Calculated properties

tetrataenite (NiFe), Pb substituting for Ni, 1/16 substitution by r²SCAN (remark: doubtful) → net spin moment of the cell 55.21 μB
Y2PdGa intermetallic (space group #225), neutral Pd-on-Ga antisite, 32-atom supercell, referenced to the pure elements by r²SCAN → defect formation energy -0.62 eV